Calculated properties

Calculations on the (0 1 0) facet of CuGeSiP3 (Cm, No. 8) (7.5 Å film) with PET-OMAD-S (machine-learned potential) yield a surface energy γ of 0.89 J/m². Calculations on SbTeBr (P3m1, No. 156) with rVV10 yield an average volume per atom of 33.9 A^3/atom. With SevenNet-0 (machine-learned potential), we obtain for the (100) surface of HoVO4 (I41/amd) (3.6 Å film) a surface energy γ of 0.63 J/m². Calculations on Rh3MnZr4 (P4/mmm, No. 123) with r²SCAN yield a density of states within about 0.4 eV of the Fermi energy of 0.692 states/eV per atom. Calculations on a substitutional Ir impurity at the Ca site in cubic monocalcium silicate perovskite (Pm-3m, No. 221) (1 in 7) with DD-RSH-CAM yield a calculated electronic gap between occupied and empty levels of 5.017 eV, a total spin moment ms of the cell of 3 μB and a highest spin magnetic moment among all atomic sites of 2.577 μB. With DFT-LDA, we obtain for the (1 0 0) facet of In2Au3Pd (C2/m, No. 12) (17.8 Å film) an E_vac − EF of 4.48 eV. Calculations on a substitutional Mo impurity at the Bi site (site 2 of 3) in Bi3Te2Se (P-3m1, No. 164) (1 in 18) with r2SCAN+rVV10 yield a unit-cell parameter a of 4.325 Å, a cell parameter along the c axis of 24.33 Å, a mean dopant-site bond length (CN = 6) of 2.779 Å and a volumetric strain based on volume per atom of -1.315 %. With GGA-PBEsol, we obtain for IrFe2Zr3 (P4/mmm, No. 123) a unit-cell parameter a of 3.183 Å and a cell parameter along the c axis of 9.538 Å. With HSE, we obtain for the (1 1 0) facet of Co2ZrMg (Fm-3m, No. 225) (6.5 Å film) a calculated band gap of 0.00 eV. Calculations on the (0 1 0) facet of LaSeO3F (P-1, No. 2) (13.4 Å film) with DFT-LDA yield an electron affinity of 1.62 eV. Calculations on a substitutional Fe impurity at the Li site (site 1 of 3) in TaLi7O6 (R3, No. 146) (1 in 28) with r²SCAN yield a total spin moment ms of the cell of 3 μB and a highest spin magnetic moment among all atomic sites of 3.085 μB. With PBE0, we obtain for Al6N5P (P31m, No. 157) a calculated widest DOS gap near the Fermi level EF of 5.130 eV and a calculated electronic gap between occupied and empty levels of 5.130 eV. Calculations on a neutral missing Si atom (site 2 of 2) in a sheet of silicon diarsenide (SiAs2) (48-atom cell, As-rich) with vdW-DF3-opt1 (remark: doubtful: it includes the strain energy of another functional's geometry) yield a defect formation enthalpy ΔHf of 2.03 eV. Calculations on a substitutional Ba impurity at the La site in YbLaS3 (Cmcm, No. 63) (1 in 6) with HSE yield a density of states within about 0.4 eV of the Fermi energy of 0.552 states/eV per atom. Calculations on WTl3O3F3 (R3, No. 146) with rSCAN (remark: doubtful: it includes the strain energy of another functional's geometry) yield a formation energy from the elements of -2.08 eV/atom. Calculations on the (1 0 0) facet of Cu2AuMg (I4/mmm, No. 139) (5.8 Å film) with HSE yield a density of states within about 0.2 eV of the Fermi energy of 0.280 states/eV per atom. With BEEF-vdW, we obtain for a substitutional Mg impurity at the Si site in ilmenite-type zinc metasilicate (R-3, No. 148) (1 in 14) a total spin moment ms of the cell of 1.998 μB and a highest spin magnetic moment among all atomic sites of 0.120 μB. With GGA-PBEsol, we obtain for the (11-20) facet of NiCoRhIr (R3m, No. 160) (5.3 Å film) a surface energy γ of 2.90 J/m². With GGA-PBEsol, we obtain for a substitutional Pd impurity at the Zr site (4-fold site) in Zr3GeO8 (I-42m, No. 121) (1 in 12) a calculated electronic gap between occupied and empty levels of 1.436 eV. Calculations on neutral antisite Hf on the Na sublattice in HfAu3NaTe4 (P-43m, No. 215) (36-atom cell, from the pure elements) with GGA-PBEsol yield a defect formation enthalpy ΔHf of 3.52 eV. Calculations on a neutral missing S atom in CoTi6S2 (P31m, No. 157) (27-atom cell, from the pure elements) with PET-OMat-S (machine-learned potential) yield a defect formation enthalpy ΔHf of 4.29 eV. Calculations on the (0 0 1) facet of Ti5Se4 (I4/m, No. 87) (3.4 Å film) with HSEsol (remark: doubtful: it includes the strain energy of another functional's geometry) yield a surface energy γ of 1.31 J/m². With HSE, we obtain for La6In2Au10Ag3Ga9 (C2) (middle pair) (remark: doubtful: it includes the strain energy of another functional's geometry) a pair interaction energy (negative = attractive) of 0.178 eV. With r²SCAN, we obtain for a substitutional Bi impurity at the Si site (next to 6 Ti) in Ti5WC4Si2 (P3m1, No. 156) (1 in 8) a density of states within about 0.4 eV of the Fermi energy of 0.302 states/eV per atom. With PBEsol+SOC, we obtain for the (1 1 0) facet of CrCs2F6 (Fm-3m, No. 225) (6.3 Å film) a net magnetic moment μ of 0.22 Bohr magnetons per atom. Calculations on BiPd12Sc2Sb (I4/mmm, No. 139) with GGA-PBEsol yield a formation energy from the elements of -0.60 eV/atom. Calculations on the (110) surface of Pt5Ag (P4/mmm) (9.8 Å film) with GGA-PBEsol yield a density of states within about 0.2 eV of the Fermi energy of 1.503 states/eV per atom. With HSE, we obtain for a neutral H interstitial defect in SnGa5Sr3Ba2 (P-6m2, No. 187) (33-atom cell) a density of states within about 0.4 eV of the Fermi energy of 0.254 states/eV per atom. With r²SCAN, we obtain for CoRh2Ru (P4/mmm, No. 123) (remark: doubtful) a G_VRH of 150.8 GPa, a modulus of elasticity (Hill average) of 378.0 GPa, a second-order elastic constant C11 of 496.4 GPa, a second-order elastic constant C12 of 104.6 GPa, a second-order elastic constant C13 of 179.5 GPa and a second-order elastic constant C33 of 378.1 GPa. Calculations on Cd4ZnS3Se2 (Immm, No. 71) with MACE-MPA-0 (machine-learned potential) yield a formation energy from the elements of -0.47 eV/atom. With GGA-PBEsol, we obtain for the (0 1 0) facet of SnAg5 (Cmmm, No. 65) (18.1 Å film) a density of states within about 0.2 eV of the Fermi energy of 0.343 states/eV per atom. Calculations on the (11-20) facet of Sn3CuAu2 (P6_322, No. 182) (3.7 Å film) with HISS yield a density of states within about 0.2 eV of the Fermi energy of 0.347 states/eV per atom.